First-principles data

Ca2Mg3Au2Al (Cm)
functional: r²SCAN
reflectance (450 nm): 62 %
reflectance (550 nm): 60 %
reflectance (633 nm): 62 %
reflectance (650 nm): 63 %

ZrPd2Bi (P4/mmm)
functional: r²SCAN
interband ε2 (0.5 eV): 28
interband ε2 (0.75 eV): 21
interband ε2 (1 eV): 19
interband ε2 (1.25 eV): 21
interband ε2 (1.5 eV): 26
interband ε2 (2 eV): 18